CSSiZn(11-20) slab (space group R3m, rhombohedral), 9.9 Å slab by GGA-PBEsol -> mean distance to the nearest neighbour 1.976 Å, distance between the film's outermost nuclei 9.438 Å, shortest distance between two atoms 1.764 Å
ordered In0.5Ga0.5P0.5Sb0.5(11-20) slab (space group R3m, rhombohedral), 8.5 Å slab by GGA-PBEsol -> mean distance to the nearest neighbour 2.461 Å, distance between the film's outermost nuclei 7.163 Å, shortest distance between two atoms 2.314 Å